First-principles data

DFT-r2SCAN predicts that the Mo_V defect in A15 V3Pd (Pm-3n, No. 223) (16.7% Mo) has a cell parameter a of 4.817 angstrom, an average distance from the dopant site to its 14 nearest neighbors of 2.802 angstrom and a ΔV_atom/V_atom of 2.295 %.
r2SCAN+rVV10 gives the V_Ca^0 defect in Ca2 N3 Nb1 (Cmc21, No. 36) (36-atom cell) a total magnetic moment per cell of 2 μ_B and a highest spin moment of any atom of 0.539 μ_B.
DFT-PBEsol gives the As_N defect (next to 5 Ti and 1 Zr) in N5 Nb2 Ti2 Zr1 (I4mm, No. 107) (1 in 25) an energy of substitution of 4.28 eV.
DFT-PBEsol predicts that the W_Pt defect in Cr3Si-type Ti3Pt (1 in 8) has an energy of substitution of 3.00 eV.
DFT-PBEsol gives a (100) slab of Fe1 Ni2 Pt1 (I4/mmm, No. 139) (5.5 Å film) a surface energy σ of 2.54 J/m2.
HSEsol predicts that a (110) slab of Ca3 H2 Pb1 (Cmcm, No. 63) (13.9 Å film) has a theoretical lowest direct band-gap energy E_dir of 0.361 eV.
rev-vdW-DF2 predicts that Cu1 Pd2 Ta1 (I4/mmm, No. 139) has a formation energy of -0.34 eV/atom.
r2SCAN+SOC gives a neutral Ga vacancy (site 1 of 2) in In2GaP3 (Cm) (36-atom cell, from the pure elements) (remark: doubtful: it includes the strain energy of another functional's geometry) an E_f of 4.64 eV.
DFT-HSE06 gives the (001) surface of ScCu2Si (Cmcm) (9.5 Å film) (remark: doubtful) an E_vac − E_F of 3.89 eV.
r2SCAN+SOC gives the Ti_Ta^0 defect in Mo4 Nb1 Ta2 Ti1 (R-3m, No. 166) (32-atom cell, from the pure elements) an E_f of 0.42 eV.
DFT-r2SCAN gives a (010) slab of orthorhombic CoSe2 (14.3 Å film) an E_vac − E_F of 5.24 eV.
DFT-r2SCAN gives a (11-20) slab of Ni1 Si1 Ta1 (R-3m, No. 166) (7.7 Å film) a density of states N(E) averaged over approximately E_F ± 0.2 eV of 0.718 states/eV per atom.
DFT-HSE06 predicts that Cu substituting for Mg in RbMgCl3 (Pm-3m) (1 in 7) (remark: doubtful: it includes the strain energy of another functional's geometry) has an energy of substitution of 4.46 eV.
HSE03 gives the Ag_Ru defect in Co1 Cu2 Ru1 (P4/mmm, No. 123) (1 in 9) (remark: doubtful) a total magnetic moment per cell of 30.09 μ_B.
r2SCAN+SOC predicts that the Ga_Al defect (site 1 of 3) in Al4 Au3 Sn1 Y2 (C222, No. 21) (1 in 12) (remark: doubtful: it includes the strain energy of another functional's geometry) has an energy of substitution of 0.38 eV.
DFT-r2SCAN gives As1 C2 Ga1 Ti4 (P-6m2, No. 187) a V/N of 13.5 Å³/atom.